When the ZnYMgCa (110) surface [F-43m] (t_film = 5.2 Å) is calculated with AM05 (remark: doubtful: it includes the strain energy of another functional's geometry), the surface energy is 0.9 J/m2.